DFT results

* Sn segregant at the N-terminated Cu(111)/TiN(111) coincidence interface, interfacial solute density of one atom per 0.66 nm², 4:3 surface cells in coincidence at 30°, TiN side strained by -2.4% and -2.4%: RPBE (remark: the same calculation in r2SCAN missed its lab check; an idealized interface, with no sites tried inside the TiN) Rice-Wang change in the work of separation per solute atom (negative if embrittling) (solute on the TiN fracture surface) -1.93 eV
* zinc solute at the Σ11[1-10](113) symmetrical tilt grain boundary in face-centered cubic iridium, one segregated atom for every 0.86 nm² of boundary: DFT-r2SCAN (remark: only its sign was checked against measurements) Rice-Wang change in the work of separation per solute atom (negative if embrittling) (solute left where the cleavage finds it) -0.71 eV, change in the work of separation per area (solute left where the cleavage finds it) -0.13 J/m²
* P at the Σ5 (210)[001] symmetric tilt grain boundary in fcc Rh, one solute atom per 0.81 nm²: DFT-r2SCAN (remark: only its sign was checked against measurements; the host has moments that may be an artifact) Rice-Wang change in the work of separation per solute atom (negative if embrittling) (solute at its most stable site on either fracture surface) -0.74 eV, change in the work of separation per area (solute at its most stable site on either fracture surface) -0.15 J/m²
* fcc Cu Σ3(111)[1-10] symmetrical tilt grain boundary with P solute, one segregated atom for every 0.66 nm² of boundary: RPBE (remark: only its sign in r2SCAN was checked against measurements) Rice-Wang change in the work of separation per solute atom (negative if embrittling) (solute at its most stable site on either fracture surface) -0.80 eV
* P substituting for W at the coincidence interface of tetragonal WSi2(110) with Si-terminated 3C-SiC(111), one solute atom per 0.71 nm², matched at 4:9 surface cells, rotated by 0.2°, SiC strained by -1.7% and -2.5%: DFT-r2SCAN (remark: this method missed its lab check; an idealized interface, with no sites tried inside the SiC; includes a transfer of charge that parted faces wouldn't have) Rice-Wang change in the work of separation per solute atom (negative if embrittling) (solute on the SiC fracture surface) -3.37 eV, change in the work of separation per area (solute on the SiC fracture surface) -0.76 J/m²
* Zn segregant at the N-terminated Cu(111)/WC-type TaN(0001) coincidence interface, interfacial solute density of one atom per 0.66 nm², 4:3 surface cells in coincidence at 30°, TaN side strained by -0.6% and -0.6%: DFT-PBEsol (remark: the same calculation in r2SCAN missed its lab check; an idealized interface, with no sites tried inside the TaN; the fracture surfaces are metastable) Rice-Wang change in the work of separation per solute atom (negative if embrittling) (solute on the TaN fracture surface) 0.25 eV
* N at the coincidence interface of Ir(111) with N-terminated wurtzite AlN(000-1), one solute atom per 0.77 nm², matched at 4:3 surface cells, rotated by 30°, AlN strained by 1% and 1%: DFT-PBEsol (remark: the same calculation in r2SCAN missed its lab check; an idealized interface, with no sites tried inside the AlN) Rice-Wang change in the work of separation per solute atom (negative if embrittling) (solute on the Ir fracture surface) -2.74 eV
* P occupying Ru sites at the coincidence-lattice interface of RuAl(110) against Si-terminated SiC(111) of the 3C polytype, interfacial solute density of one atom per 1.64 nm², 13:20 surface cells in coincidence at 16.1°, SiC side strained by 0.8% and -1.3%: DFT-PBEsol (remark: the same calculation in r2SCAN missed its lab check; an idealized interface, with no sites tried inside the SiC; includes a transfer of charge that parted faces wouldn't have) Rice-Wang change in the work of separation per solute atom (negative if embrittling) (solute on the SiC fracture surface) -1.73 eV